* orthorhombic Zr₂AlLiO₆ (Pmm2, orthorhombic): SevenNet-l3i5+D3(BJ) (machine-learned potential) E_f -2.80 eV atom⁻¹
* trigonal RuV₂ (P-3m1, trigonal): DFT (r2SCAN) E_f -0.37 eV atom⁻¹
* rhombohedral tin carbide (R3m, rhombohedral): SG4 E_f 0.74 eV atom⁻¹
* monoclinic VMn₂S₄ (C2/m, monoclinic): DFT (r2SCAN) (remark: doubtful) E_f -1.05 eV atom⁻¹
* trigonal In₃BN₂P₂ (P3m1, trigonal): hybrid DFT (HSE06) (remark: doubtful: it includes the strain energy of another functional's geometry) E_f 0.05 eV atom⁻¹
* tetragonal Hf₃MgN₄ (I4/mmm, tetragonal): RPA@r²SCAN E_f -1.71 eV atom⁻¹
* triclinic C₁₂H₄F₄I₂O₂ (P-1, triclinic): DFT (LDA) (remark: doubtful: it includes the strain energy of another functional's geometry) E_f -0.40 eV atom⁻¹
* Sr2Nb3O8 (C2/m): SCAN+rVV10 (remark: doubtful: it includes the strain energy of another functional's geometry) E_f -3.04 eV atom⁻¹
* CaLi4P2 (R-3m): PBEsol+D3(BJ) (remark: doubtful: it includes the strain energy of another functional's geometry) E_f -0.89 eV atom⁻¹
* monoclinic PbN₃Cl (P2₁/m, monoclinic): PET-OMAD-S (machine-learned potential) E_f -0.16 eV atom⁻¹
* orthorhombic Zn₃CdS₂Se₂ (Cmm2, orthorhombic): DFT (r2SCAN) E_f -0.87 eV atom⁻¹
* rhombohedral FeZr₃Se₆ (R-3, rhombohedral): PET-OMat-S (machine-learned potential) E_f -1.15 eV atom⁻¹
* rhombohedral Ga₅Co₂Ru₃ (R-3m, rhombohedral): DFT (PBEsol) E_f -0.32 eV atom⁻¹
* tetragonal ZnPt₄Co (P4/mmm, tetragonal): SCAN+rVV10 (remark: doubtful: it includes the strain energy of another functional's geometry) E_f -0.32 eV atom⁻¹
* orthorhombic AlCoRuTi (Pmmm, orthorhombic): hybrid DFT (HSE06) E_f -0.74 eV atom⁻¹
* Mg2AuAlTe4 (I-42m): DFT (PBEsol) E_f -0.52 eV atom⁻¹